Computed values

HSE predicts that Sb incorporated on the Al sublattice (Sb_Al) in AlN (aluminum nitride) (net charge -2 e) (remark: from a small supercell, whose images affect the defect strongly) has a distance between Sb and its 2 nearest N neighbours of 2.12 Å, a k_stretch(Sb–N) for the 2 nearest N atoms of 10.2 eV/Å², an interatomic distance r(Sb–N) to the 3rd closest N atom of 2.51 Å, a Sb–N stretching force constant for the 3rd nearest N atom of 1.6 eV/Å², a Sb–N distance (4th nearest N atom) of 2.78 Å and a spring constant along the line from antimony to the 4th closest nitrogen atom of 1.9 eV/Å².